Calculated properties

amorphous gallium-zinc oxide (1:1 Ga:Zn), O atom (bonded to 2 Ga and 1 Zn; 3.29 Å from the defect) at an O vacancy with one H 2.2 Å away (charge -1; as H on metal; the missing O was bonded to 1 Ga and 3 Zn; the metals nearest to the vacant site are Ga at 1.5 Å, Zn at 1.7 Å, Zn at 1.8 Å, Zn at 2.0 Å and Ga at 3.3 Å) by r²SCAN (remark: such values missed their lab check; a learned potential made the glass; metals trap two of the electrons) => quadrupole coupling C_Q of ¹⁷O 5.41 MHz, field-gradient asymmetry η 0.57
a-In–Ga–Zn–O with cation ratio In:Ga:Zn = 2:1:3, O atom (bonded to 3 In and 1 Ga at 1.89 to 2.43 Å), no defects, quench #4 by r²SCAN (remark: such values missed their lab check; a learned potential made the glass) => quadrupole coupling C_Q of ¹⁷O 3.41 MHz, field-gradient asymmetry η 0.82
amorphous indium-gallium oxide (1:1 In:Ga), O atom (bonded to 3 In and 1 Ga; to 2 In and 1 Ga without the defect; 2.39 Å from the defect) at interstitial H (charge -1; as H on metal; nearest metals Ga at 1.8 Å, In at 2.1 Å, In at 2.3 Å, In at 3.0 Å and Ga at 3.3 Å) by LAK on r²SCAN geometries (remark: such values missed their lab check; a learned potential made the glass; usually not the lowest form at this charge) => quadrupole coupling C_Q of ¹⁷O 2.12 MHz
amorphous gallium-zinc oxide (5:1 Ga:Zn), O atom (bonded to 2 Ga and 1 Zn; 2.93 Å from the defect) (the higher in coupling of 2 such) at an O vacancy with one H 2.4 Å away (charge -1; as H on metal; the missing O was bonded to 3 Ga; the metals nearest to the vacant site are Ga at 1.5 Å, Ga at 1.7 Å, Ga at 2.1 Å, Ga at 3.1 Å and Zn at 3.4 Å) by HSE06 on r²SCAN geometries (remark: such values missed their lab check; a learned potential made the glass; metals trap two of the electrons) => quadrupole coupling C_Q of ¹⁷O 6.28 MHz
amorphous indium-gallium oxide (1:5 In:Ga), O atom (bonded to 1 In and 2 Ga at 1.84 to 2.23 Å), no defects, quench #8 by r²SCAN (remark: such values missed their lab check; a learned potential made the glass) => quadrupole coupling C_Q of ¹⁷O 6.38 MHz, field-gradient asymmetry η 0.69
amorphous gallium-zinc oxide (2:1 Ga:Zn), O atom (bonded to 2 Ga and 1 Zn; 3.80 Å from the defect) at an O vacancy (charge +2; the missing O was bonded to 2 Ga and 1 Zn; nearest metals Zn at 1.7 Å, Ga at 2.2 Å, Ga at 2.6 Å, Ga at 3.1 Å and Zn at 3.1 Å) by r²SCAN (remark: such values missed their lab check; a learned potential made the glass; includes a lasting rearrangement of the glass) => quadrupole coupling C_Q of ¹⁷O 4.81 MHz, field-gradient asymmetry η 0.40
amorphous form of Ga2O3, O atom (bonded to 3 Ga; 2.81 Å from the defect) at an O vacancy with one H 3.0 Å away (charge -1; as H on metal; the missing O was bonded to 3 Ga; the metals nearest to the vacant site are Ga at 1.0 Å, Ga at 1.8 Å, Ga at 2.5 Å, Ga at 3.0 Å and Ga at 3.2 Å) by r²SCAN (remark: such values missed their lab check; a learned potential made the glass; metals trap two of the electrons; includes a lasting rearrangement of the glass) => quadrupole coupling C_Q of ¹⁷O 7.06 MHz, field-gradient asymmetry η 0.49
a-In–Ga–Zn–O with cation ratio In:Ga:Zn = 3:2:1, O atom (bonded to 2 Ga and 1 Zn; to 2 Ga and 2 Zn without the defect; 3.31 Å from the defect) at interstitial H (charge +1; as a hydroxyl; nearest metals Zn at 2.4 Å, In at 2.6 Å, Zn at 2.8 Å, Ga at 3.2 Å and Ga at 3.4 Å) by r²SCAN (remark: such values missed their lab check; a learned potential made the glass) => quadrupole coupling C_Q of ¹⁷O -4.75 MHz, field-gradient asymmetry η 0.81
amorphous In-Ga oxide (In:Ga = 2:1), O atom (bonded to 2 In and 1 Ga at 1.87 to 2.15 Å), defect-free, quenched sample 3 by r²SCAN (remark: such values missed their lab check; a learned potential made the glass) => quadrupole coupling C_Q of ¹⁷O 4.78 MHz, field-gradient asymmetry η 0.60
amorphous In-Ga oxide (In:Ga = 1:2), O atom (bonded to 1 In and 2 Ga; 3.40 Å from the defect) at an O vacancy holding one H (charge -1; as H on metal; the missing O was bonded to 1 In and 2 Ga; nearest metals Ga at 1.6 Å, In at 1.7 Å, Ga at 2.1 Å, Ga at 3.2 Å and Ga at 3.8 Å) by r²SCAN (remark: such values missed their lab check; a learned potential made the glass; metals trap two of the electrons, and in HSE06 such forms are almost never as stable as charge +1) => quadrupole coupling C_Q of ¹⁷O 4.67 MHz, field-gradient asymmetry η 0.12
a-In–Ga–Zn–O with cation ratio In:Ga:Zn = 2:3:1, O atom (bonded to 3 In and 1 Zn; 3.48 Å from the defect) at interstitial H (charge -1; as H on metal; nearest metals In at 1.8 Å, Zn at 1.9 Å, Ga at 2.3 Å, In at 2.6 Å and In at 3.5 Å) by LAK on r²SCAN geometries (remark: such values missed their lab check; a learned potential made the glass; usually not the lowest form at this charge; includes a lasting rearrangement of the glass) => quadrupole coupling C_Q of ¹⁷O 1.11 MHz
amorphous In-Ga-Zn oxide (In:Ga:Zn = 1:3:6), O atom (bonded to 1 In, 1 Ga and 2 Zn; 2.81 Å from the defect) at interstitial H (charge -1; as H on metal; nearest metals In at 1.8 Å, Zn at 1.9 Å, Zn at 2.5 Å, Zn at 3.0 Å and Zn at 3.0 Å) by r²SCAN (remark: such values missed their lab check; a learned potential made the glass; usually not the lowest form at this charge) => quadrupole coupling C_Q of ¹⁷O 2.47 MHz, field-gradient asymmetry η 0.86